Calculated properties

- Zr4Rh3Au (Imm2): DFT (r2SCAN) calculated bandgap 0.0 eV
- Sc2V4Co3C3 (C2/c, monoclinic): DFT (r2SCAN) calculated bandgap 0.0 eV
- LiSm2MnS5 (Cmc21, orthorhombic): hybrid DFT (HSE06) (remark: 4f levels left out) calculated bandgap 1.0 eV
- TlAuCl2 (R-3m, rhombohedral): hybrid DFT (HSE06) calculated bandgap 3.3 eV
- Ba2CrTaS6 (Fm-3m): hybrid DFT (HSE06) calculated bandgap 1.3 eV
- Tl2NpO2F4 (C2/m, monoclinic): hybrid DFT (HSE06) calculated bandgap 3.9 eV
- CaAsP (Pm): hybrid DFT (HSE06) calculated bandgap 0.1 eV
- ScSe2 (P-1, triclinic): hybrid DFT (HSE06) calculated bandgap 1.6 eV
- MnScAlS4 (Imma, orthorhombic): hybrid DFT (HSE06) calculated bandgap 1.3 eV
- LiTl3Np2Te6 (C2/m): r2SCAN+rVV10 calculated bandgap 0.7 eV
- Ba4Au3Br (Cmmm, orthorhombic): DFT (r2SCAN) calculated bandgap 0.0 eV
- Li3ScP2 (P-3m1, trigonal): hybrid DFT (HSE06) calculated bandgap 0.4 eV